Computed values

crystal, symmetry, system, theory, remark, result, experiment
MgIn2Ge2, P-3m1, -, r2SCAN meta-GGA, -, cell volume per atom 23.4 Å³/atom, -
Ga8Sb7P, F-43m, (311) surface, r2SCAN meta-GGA, -, surface energy per unit area 0.61 J/m2, -
Zr4MnCu, P4/mcc, -, "r2SCAN+DMFT at 600 K with a fixed double counting, paramagnetic", -, DMFT spectral gap in the paramagnetic state 0.0 eV; DMFT mass enhancement 1/Z 1.14; Sommerfeld coefficient γ per formula unit from DMFT 16.8 mJ/(mol K²); largest equal-time local moment along one axis in DMFT 2.19 μ_B; maximum single-axis long-lived local moment of the paramagnetic phase from DMFT 0.62 μ_B, -
hexagonal Rb2S2, No. 189, -, r2SCAN meta-GGA, -, compression modulus 18 GPa, -
hexagonal MgMoN2, No. 194, -, an optimally tuned hybrid with spin-orbit coupling, -, calculated energy band gap 1.14 eV, -
Mg3MnTe4, Pmn21, -, HSE06 hybrid DFT, -, calculated Eg (direct) 3.23 eV, -
cubic Ni5CoS8, No. 216, -, r2SCAN meta-GGA, -, formation energy per atom -0.49 eV/atom, -
InGaN2, I-42d, -, r2SCAN+rVV10, -, formation energy per atom -0.40 eV/atom, -
tetragonal HfAu, No. 129, -, optB86b-vdW, -, calculated density 16.30 g/cm^3; ΔE vs. competing phases -21 meV atom⁻¹; total density of states (TDOS) at EF 0.50 per eV per atom, -
AgGa5S8, P-42m, -, HSE06 hybrid DFT, -, HSE06 Young's modulus 59 GPa; elastic shear modulus 23 GPa; bulk modulus 41 GPa; modulus of rigidity for the most compliant shear plane and direction 13.0 GPa; lowest Poisson's ratio ν for any loading and transverse direction -0.046, -
orthorhombic LaCoAl4, No. 51, -, r2SCAN meta-GGA, -, magnetic moment 0.00 μB/atom, -
cubic CsVN2, No. 227, -, derived from r2SCAN and from AFQMC on cohesion (with the RPA's size correction), -, cohesive energy per unit volume (AFQMC) 0.259 eV/Å³, -
Ag2PO3F, C2/c, -, r2SCAN meta-GGA, -, magnetic moment 0.00 μB/atom, -
Nd3Ni2Al5, P4/mbm, -, r2SCAN meta-GGA, -, formation energy per atom -0.55 eV/atom, -
rhombohedral Bi2MgTiO6, No. 146, -, r2SCAN+rVV10, -, cell volume per atom 12.4 Å³/atom, -
trigonal SrCa2N2, No. 164, -, r2SCAN+rVV10, -, cell volume per atom 18.2 Å³/atom, -
FeIr4, I4/m, "j: 0.62, double counting: fixed, bands: pbesol, kelvin: 600", PBEsol+DMFT at 600 K with J = 0.62 eV and a fixed double counting, -, "DMFT magnetic-ion character of the band-edge states (lesser of the two edge values, 0 if there is no gap or a broad band defines it) 0.00 %", -
anticotunnite Li2O, -, -, AFQMC on cohesion (with the RPA's size correction), -, AFQMC cohesive energy 3.96 eV/atom; fraction of the cohesive energy due to electron correlation 36 %, Li2O (Fm-3m): cohesive energy 4.01 eV per atom (heats of formation)
orthorhombic LiCaSb(001) slab, No. 62, -, r2SCAN meta-GGA, -, surface energy per unit area 0.72 J/m2, -
MgCN2, R-3m, -, derived from r2SCAN and from AFQMC on cohesion (with the RPA's size correction), -, atomization energy per unit volume calculated with AFQMC 0.497 eV/Å³, -
BaNiN, Pnma, -, r2SCAN meta-GGA, -, calculated density 5.86 g/cm^3; ΔE vs. competing phases -46 meV atom⁻¹; E_coh 4.42 eV/atom; total density of states (TDOS) at EF 0.12 per eV per atom, -
tetragonal Ti2MnCo5B2, No. 127, -, r2SCAN meta-GGA, the magnetic order is undecided, maximum local magnetic moment 3.31 μ_B; magnetisation μ0M 0.60 T; absolute value of the spin polarization at EF 57 %; energy advantage of parallel spin alignment over the best alternative arrangement 4 meV per magnetic atom, -
serrabrancaite (MnPO4·H2O), -, -, r2SCAN+U, -, elastic shear modulus 40 GPa; Young's modulus 102 GPa, -
ferrous pseudobrookite (FeTi2O5), -, -, r2SCAN+U, -, compression modulus 185 GPa, -
monoclinic NaAl3Si3O11, No. 9, -, "diffusion Monte Carlo on cohesion (with LDA's fixed nodes, against r2SCAN)", -, DMC correction to E_coh -0.01 eV/atom, -
V4Si2C, Pbam, -, r2SCAN meta-GGA, -, elastic shear modulus 125 GPa; Young's modulus 312 GPa, -
cubic Fe7Co, No. 229, "double counting: fixed, bands: pbesol, kelvin: 600", "PBEsol+DMFT at 600 K with a fixed double counting, paramagnetic", -, DMFT spectral gap in the paramagnetic state 0.0 eV; maximum single-axis long-lived local moment of the paramagnetic phase from DMFT 2.04 μ_B; largest equal-time local moment along one axis in DMFT 2.48 μ_B, -
orthorhombic RhSn3, No. 64, -, r2SCAN meta-GGA, -, compression modulus 88 GPa, -
orthorhombic Ti3MoGa2, No. 65, -, r2SCAN meta-GGA, -, cell volume per atom 15.6 Å³/atom, -
brownmillerite Sr2In2O5, -, -, r2SCAN meta-GGA, -, electronic contribution to the dielectric constant from r2SCAN 3.86, -
trigonal NiCuAl, No. 164, -, r2SCAN meta-GGA, -, magnetic moment 0.00 μB/atom, -
Li3PaSe4, P2/c, -, r2SCAN meta-GGA, -, formation energy per atom -1.53 eV/atom, -